Computed values

Within the RPA on formation and cohesion (on r2SCAN's orbitals), monoclinic BeB<sub>2</sub>C<sub>2</sub> [Cc, monoclinic] is found to have a formation energy by the RPA of -0.17 eV per atom and a cohesive energy by the RPA of 5.89 eV per atom.
Within r²SCAN, Ca6TcO8 [Fm-3m] is found to have a bulk modulus of 113 GPa.
Within r²SCAN, tetragonal Al<sub>3</sub>Mn<sub>4</sub>Si<sub>5</sub> [P4mm, tetragonal] is found to have a largest atomic moment of 2.28 μB, a magnetisation of 0.62 T, a size of the spin polarisation at Fermi level of 6 % and a lead of parallel spins over the best other order of 4 meV per magnetic atom.
Within r²SCAN, LiLa7Fe6C14 [Amm2] is found to have a largest atomic moment of 2.01 μB, a magnetisation of 0.00 T, a size of the spin polarisation at Fermi level of 0.00 % and a lead of parallel spins over the best other order of -60 meV per magnetic atom.
tetragonal Pb<sub>2</sub>CdMg<sub>3</sub> [P-4m2, tetragonal] was studied in r²SCAN, where its density equals 6.18 g/cm³, its cohesive energy equals 2.06 eV/atom and its states at Fermi level equals 0.104 per eV per atom.
Within r2SCAN+U, monoclinic ScMnMgO<sub>4</sub> [C2/c, monoclinic] is found to have a formation energy of -2.98 eV/atom.
Within r²SCAN, ScPt2In [Fm-3m] is found to have a shear modulus of 27.5 GPa and a Young's modulus of 78 GPa.
Within r2SCAN+rVV10, monoclinic Sn<sub>3</sub>SiO<sub>5</sub> [C2, monoclinic] is found to have a calculated least direct gap of 0.28 eV.
rhombohedral AlCd<sub>2</sub>AsS<sub>2</sub> [R3m, rhombohedral] was studied in r2SCAN+rVV10, where its formation energy equals -0.74 eV/atom.
Within derived from the RPA on the spins' coupling (on r2SCAN+U's orbitals), monoclinic MnNiLa<sub>2</sub>O<sub>6</sub> [Cc, monoclinic] is found to have a lead of the best antiparallel order over parallel spins by the RPA of 45 meV per magnetic atom.
monoclinic Zr<sub>2</sub>MnSe<sub>4</sub> [C2/m, monoclinic] was studied in r²SCAN, where its bulk modulus equals 63 GPa.
Within r²SCAN, cubic PaN<sub>2</sub> [Fm-3m, cubic] is found to have a bulk modulus of 220 GPa.